DFT results

F1 O1 Sb1 [P21/m, no. 11]; r²SCAN+D4; calculated band gap: 3.69 eV
Cr2 Se3 [P63/mcm, no. 193]; HSE06; calculated band gap: 0.00 eV
S4 Sc1 Ta1 [P2/c, no. 13]; r²SCAN+rVV10; calculated band gap: 0.80 eV
O1 Tl2 [P-3m1, no. 164]; DD-r²SCANH with spin-orbit coupling; calculated band gap: 0.73 eV
Ba1 F1 Ir1 [R-3m, no. 166]; r²SCAN+rVV10; calculated band gap: 0.00 eV
BaHf(BO3)2 [R-3]; r²SCAN; calculated band gap: 5.42 eV
ordered TaSe1.5S1.5 [P21/m, no. 11]; vdW-DF3-opt2; calculated band gap: 0.00 eV
Cd1 O4 Rh2 [Fd-3m, no. 227]; HSE06; calculated band gap: 2.75 eV
Al1 Br1 O1 [Pmmn, no. 59]; DD-r²SCANH with spin-orbit coupling; calculated band gap: 7.02 eV
Br2 F2 Na1 Sb1 [Cmm2, no. 35]; r²SCAN; calculated band gap: 2.59 eV
B1 K1 Pt1 [P-6m2, no. 187]; r²SCAN; calculated band gap: 0.00 eV
K2 Mo1 O2 S2 [C2/c, no. 15]; HSE06; calculated band gap: 2.79 eV